Computed values

eta-manganese(II) nitride by r²SCAN => compliances at 0 K (S11 + S12) 3.33 1/TPa, compliances at 0 K (S13) -0.51 1/TPa, compliances at 0 K (S33) 3.00 1/TPa
RuIr3O8 [Immm] by r²SCAN (remark: without LO-TO splitting) => top optical phonon 759 cm-1
vacancy-ordered double perovskite rubidium hexabromotitanate(IV) by r2SCAN+rVV10 => highest phonon frequency 304 cm-1, highest longitudinal phonon frequency at gamma 303 cm-1, mean phonon frequency 104 cm-1, Debye temperature of the mean phonon frequency 200 K, widest phonon gap 36 cm-1, zero point energy 19.4 meV/atom
orthorhombic Ba₂BiSbS₅ [Cmc2₁, #36] by r2SCAN with spin–orbit coupling (remark: The undoped crystal's own electrons and holes change the coefficient by 10 μV/K or more up to 10²⁰ per cm³ at 300 K, up to 10²⁰ at 600 K and up to 10²⁰ at 900 K, and the second set's often at heavier doping and lower temperature too. Those values hang on the gap, and on giving electrons and holes the same relaxation time. r2SCAN can close a real gap. HSE06 gives these bands a gap of 0.22 eV) => undoped Seebeck coefficient (c, 300 K) 180 μV/K, undoped Seebeck coefficient (c, 600 K) 182 μV/K, undoped Seebeck coefficient (c, 900 K) 183 μV/K